Calculated properties

[r2SCAN meta-GGA] tetragonal Ge2IrLaMg (No. 119), +2.4% [001] uniaxial strain: calculated band-gap energy = 0.00 eV
[rSCAN] D0a NbPt3, +1% isotropic strain within the (100) plane: calculated band-gap energy = 0.00 eV
[r2SCAN meta-GGA] cubic TaW2 (No. 227): Poisson's ratio ν_H in the Hill approximation = 0.345, v_L (polycrystal) = 4.734 km/s, transverse sound velocity v_t of the polycrystalline aggregate = 2.301 km/s, θ_D^el = 297.8 K
[PET-OMAD-S (machine-learned potential)] Pd2AuAl (P4/mmm): mean atomic volume = 14.8 Å3/atom
[PET-OMAD-S (machine-learned potential)] monoclinic Cu2HfScSi2 (No. 11), +1.2% isotropic strain within the (100) plane: strain energy E_s = 3.405 meV/atom, half-trace of the in-plane stress tensor (compression negative) = 3.015 GPa
[r2SCAN meta-GGA] orthorhombic N2SiZn (No. 33), sheared by +4.5% between the [001] and [100] axes: electron band mass = 0.34 mₑ
[DFT-LDA] tetragonal AsBaCdF (No. 129), +1.5% [001] uniaxial strain: electron band mass = 0.24 mₑ
[r2SCAN+D3(BJ)] Se2S (P1), -3.6% biaxial strain in the (001) plane: strain energy E_s = 5.969 meV/atom, half-trace of the in-plane stress tensor (compression negative) = -0.922 GPa
[MS2] orthorhombic CuPPtS2 (No. 36) (remark: doubtful: it includes the strain energy of another functional's geometry): formation enthalpy = -0.40 eV per atom
[DFT (PBEsol)] RuPt2Al4 (C2/m): density = 9.282 g/cc, average nearest-neighbor distance ⟨d_NN⟩ = 2.495 Å, lattice parameter a = 13.27 Å, b-axis lattice constant = 2.895 Å, c = 6.316 Å, ∠(a, c) of the conventional cell = 117.9 deg
[AM05] LiNi2As2 (I4/mmm): formation enthalpy = -0.39 eV per atom
[r2SCAN meta-GGA] triclinic CaGe2O5, under 6 GPa: calculated lowest direct bandgap = 3.719 eV